Computed values

Q: What does r²SCAN give for a neutral Ir vacancy in VIr2Co (space group P4/mmm) (32-atom cell)?
A: The density of states within about 0.4 eV of the Fermi level is 0.725 states/eV per atom.

Q: What does HSE give for the (1 1 0) surface of PtAuAg2 (space group Pmm2) (6.9 Å film)?
A: The calculated band gap is 0.00 eV.

Task: estimate the GGA-PBEsol result for Zr6MnPb2 (space group P-62m).
Answer: density of states within about 0.4 eV of the Fermi level 1.038 states/eV per atom, shear modulus (Hill average) 39.05 GPa, Young's modulus (Hill average) 104.5 GPa, elastic constant C11 154.1 GPa, elastic constant C12 76.55 GPa and elastic constant C13 93.56 GPa

Task: estimate the RPA@r2SCAN result for InGe (space group P4/mmm).
Answer: energy of mixing from In and Ge in the I4/mmm structure 29.68 meV/atom

Q: What does GGA-PBEsol give for the (101) surface of Sc3ZnAl2 (space group P4/mmm) (12.5 Å film)?
A: The surface energy is 1.70 J/m².

Task: estimate the r²SCAN result for Pt4Ni3Pd3Cu2 (space group I4/mmm) (remark: doubtful).
Answer: energy of mixing from Pt2Pd3Cu and Pt2Ni3Cu in the P4/mmm structure 15.23 meV/atom

Q: What does r2SCAN+D3(BJ)-ATM give for V substituting for Zn in stannite Cu2ZnSiTe4 (space group I-42m) (1 in 5)?
A: The net spin moment of the cell is 3 μB and the largest spin moment on one atom is 2.687 μB.

Task: estimate the HSE result for a neutral Ge-on-Zr antisite (site 1 of 2) in Zr2TiGeO8 (space group P1) (36-atom cell, from the pure elements).
Answer: formation energy 6.17 eV

Q: What does optB88-vdW give for a neutral interstitial nitrogen atom in Co2Pt5Ni5 (space group C2/m) (36-atom cell)?
A: The density of states within about 0.4 eV of the Fermi level is 1.346 states/eV per atom, the spin polarisation near the Fermi level is -39.07 % and the largest spin moment on one atom is 1.830 μB.

Q: What does GGA-PBEsol give for Hf substituting for Sc in CaScSn6 (space group P4/mmm) (1 in 4)?
A: The substitution energy is 1.19 eV.

Task: estimate the MS-B86bl result for a 2D form of GaSeF (space group Pnnm) (1 layer).
Answer: electron affinity 4.20 eV

Task: estimate the r²SCAN result for the (110) surface of HfZrGa2 (space group I41md) (5.4 Å film).
Answer: work function 4.83 eV

Task: estimate the GGA-PBEsol result for silicon-site antimony in La4SiAs2Se (space group P2/m) (1 in 4).
Answer: substitution energy -1.41 eV

Q: What does r²SCAN give for niobium-site scandium (site 3 of 7) in Ti3Nb13 (space group Amm2) (1 in 26)?
A: The density of states within about 0.4 eV of the Fermi level is 1.401 states/eV per atom.

Task: estimate the GGA-PBEsol result for Ti substituting for Ta in AlB2-type TaB2 (space group P6/mmm) (1 in 8).
Answer: density of states within about 0.4 eV of the Fermi level 0.301 states/eV per atom

Q: What does HSE give for the (0 0 1) surface of Rb2CoO3 (space group Cmce) (13.0 Å film) (remark: not the ground state; doubtful: it includes the strain energy of another functional's geometry)?
A: The surface energy is 0.38 J/m².